formula  symmetry  functional  result
La3Pd3Au2 intermetallic  P-62m, no. 189  r2SCAN  distance between nearest palladium atoms 2.87 Å; shortest Pd–Au bond length 2.90 Å; shortest La–Pd bond length 2.99 Å
Ba3Pd4Sn2  C2/m  r2SCAN  CIELAB lightness 72; a* value 1; CIELAB b* 5; CIELAB chroma 5
silver gallium antimonide Ag6GaSb  P4/mmm, no. 123  r2SCAN  ⟨ε2^inter⟩ (800–2500 nm) 41
titanium chromium silicide TiCrSi  P4/nmm, no. 129  r2SCAN  E_f -0.53 eV per atom
calcium zinc vanadium fluoride CaZnVF6  P-31c, no. 163  r2SCAN+U  Zn quadrupolar coupling constant CQ (absolute value) 3.41 MHz; max. NQR freq. (Zn) 1.02 MHz; electric field gradient (EFG) Vzz at vanadium nuclei 0.68 ×10²¹ V/m²; asymmetry parameter of the electric field gradient at V 0.00; V quadrupolar coupling constant CQ (absolute value) 0.857 MHz; max. NQR freq. (V) 0.184 MHz
thallium cerium copper selenide Tl2CeCu2Se4  C2/m, no. 12  r2SCAN+rVV10  electric field gradient (EFG) Vzz at thallium nuclei -2.51 ×10²¹ V/m²; asymmetry parameter of the electric field gradient at Tl 0.01; electric field gradient (EFG) Vzz at copper nuclei 0.98 ×10²¹ V/m²; asymmetry parameter of the electric field gradient at Cu 0.71; Cu quadrupolar coupling constant CQ (absolute value) 5.23 MHz; max. NQR freq. (Cu) 2.82 MHz
Ga3Al2P3S3  Pmm2, no. 25  r2SCAN  shortest Al–S bond length 2.18 Å; shortest Ga–S bond length 2.32 Å; shortest Ga–P bond length 2.34 Å
AcNiH4  P21/m  HSE06  largest magnitude of the magnetisation integrated over one Ni-centred atomic sphere 0.68 μB
cesium neodymium holmium telluride Cs3Nd2HoTe6  C2/m, no. 12  r2SCAN+rVV10  average Bader charge of Cs 0.76 e; average Bader charge of Nd 1.79 e; average Bader charge of Ho 1.81 e; average Bader charge of Te -1.28 e
barium platinum germanide BaPt2Ge2  C2/c, no. 15  r2SCAN  average Bader charge of Ba 1.37 e; average Bader charge of Pt -1.03 e; average Bader charge of Ge 0.34 e
Cu4Au3Al2 intermetallic  P-1, no. 2  r2SCAN  density of states at the Fermi energy including spin-orbit interaction 0.29 per eV per atom
BaAsSe2F  P-1, no. 2  r2SCAN+rVV10  atomic volume 26.0 Å3/atom